Calculated properties

DFT-PBE predicts that the (100) chalcostibite CuSbS<sub>2</sub> surface in Pnma (6.0 Å thick film) has a CBM depth below vacuum of 4.8 eV. Experiment gives CuSbS2 (Pnma) an electron affinity of 3.43 eV (XPS). DFT-HSE06 predicts that a 2D slab of SnPtSe<sub>4</sub> (remark: doubtful: this k-mesh is coarse for a metal) has a CBM depth below vacuum of 4.5 eV. DFT-PBE predicts that the (11-20) PbSnTe<sub>2</sub> surface in R-3m (4.5 Å thick film) has a CBM depth below vacuum of 3.7 eV. DFT-HSE06 predicts that a neutral Mo vacancy (next to 3 S and 3 Te) in a sheet of Mo3S4Te2 (27-atom cell) (remark: doubtful) has a CBM depth below vacuum of 4.2 eV. DFT (LDA) predicts that the (11-20) surface of SnGe3 in P3m1 (4.2 Å film, hydrogen-capped) has a CBM depth below vacuum of 2.9 eV. DFT (LDA) gives a 2D slab of WMoS<sub>2</sub>Se<sub>2</sub> in Cm (1-layer) a CBM depth below vacuum of 4.2 eV. PBE+D3(BJ) predicts that a 2D slab of BiSb<sub>5</sub>Te<sub>9</sub> in Cm (1-layer) has a CBM depth below vacuum of 4.2 eV. DFT-PBEsol gives the (110) ZrNF surface in F-43m (5.5 Å thick film) a CBM depth below vacuum of 2.4 eV. HSE06+D3(BJ) gives a 2D slab of Bi<sub>4</sub>InSbTe<sub>9</sub> in Cm (2L) (remark: doubtful) a CBM depth below vacuum of 4.7 eV. PW91 gives the (010) surface of SnGeSi4 in Imm2 (8.1 Å film, hydrogen-capped) a CBM depth below vacuum of 3.6 eV. DFT (LDA) gives the (11-20) surface of InGaAsSb in R3m (8.5 Å film) a CBM depth below vacuum of 4.2 eV. DFT-PBEsol predicts that the (11-20) surface of AgGaSeTe in P3m1 (7.7 Å film) (remark: doubtful: the cells may differ in a second way, such as a distortion that only some of them made, so their differences needn't come from the stated change) has a CBM depth below vacuum of 4.4 eV. DFT-PBEsol predicts that the (11-20) AlB<sub>2</sub>N<sub>3</sub> surface in P3m1 (4.1 Å thick film) has a CBM depth below vacuum of 4.3 eV. DFT-PBEsol predicts that the (001) KSbS<sub>2</sub> surface in C2/c (5.8 Å thick film) has a CBM depth below vacuum of 3.6 eV. DFT-PBE predicts that the (11-20) ZnGePAs surface in R3m (8.0 Å thick film) has a CBM depth below vacuum of 4.7 eV. PBE+D3(BJ)-ATM gives the (110) KCl surface (15.8 Å thick film) a CBM depth below vacuum of 1.4 eV. In the lab, KCl (Fm-3m) shows an electron affinity of 0.4 eV.